Calculated properties

When an N vacancy with added Cl near the interface of SiO2 on GaN(1-100) (0.5 Å into the GaN from interface 1) is calculated with HISS (remark: one site in one model; includes a wider rearrangement of the stack; not checked against measurements), the dissociation energy for release of a free Cl atom, defect charge q = +2 in both initial and final states is 3.52 eV. We ran HISS on near-interfacial V_O defect with one Cl atom added, a-HfO2 on a-SiO2 (depth in a-HfO2 = 0.3 Å, relative to interface 1) (remark: one site in one model; a lower structure may be missing; not checked against measurements) and found that its E_bind of Cl (isolated-atom reference, positive = stable against loss of the atom), E_F at the amorphous HfO2 VBM is -0.19 eV and its binding energy of Cl relative to a free Cl atom (positive if bound), Fermi level at midgap of amorphous HfO2 is 2.98 eV. We ran DFT (r2SCAN) on the N_2O≡Si• dangling bond with added Cl, near the Si2N2O/Si(001) interface (depth in a-Si2N2O = 3.4 Å, relative to interface 2) (remark: one site in one model; the site was built around H, so may be tight; a lower structure may be missing; not checked against measurements) and found that its dissociation energy for release of a free Cl atom, defect charge q = 0 in both initial and final states is 2.65 eV, its energy required to remove Cl as a free atom with E_F at the top of the Si valence band is 1.30 eV, its E_b vs. free Cl atom (E_F at Si midgap, positive if bound) is 1.67 eV and its Cl detachment energy to a free atom (electron chemical potential at the Si conduction band bottom, positive if bound) is 2.05 eV. When a normal Si–Si bond with one extra Cl near the interface of Si(001) with nitrided SiO2 (located in Si, interface 1 at a distance of 1.2 Å) is calculated with HISS (remark: one site in one model; not checked against measurements), the energy required to remove Cl as a free atom with E_F at the top of the Si valence band is 2.22 eV, the E_b vs. free Cl atom (E_F at Si midgap, positive if bound) is 1.51 eV and the Cl detachment energy to a free atom (electron chemical potential at the Si conduction band bottom, positive if bound) is 2.14 eV. When Cl added to a regular C-C bond near the SiO2/4H-SiC polar-face interface (model 4) (at a depth of 1.1 Å in 4H-SiC, measured from interface 1 between its Si face (0001) and SiO2) is calculated with DFT (r2SCAN) (remark: one site in one model; the defect moves or rebonds away from this site; the passivant doesn't stay bonded at the defect; not checked against measurements), the dissociation energy for release of a free Cl atom, defect charge q = +1 in both initial and final states is 2.52 eV.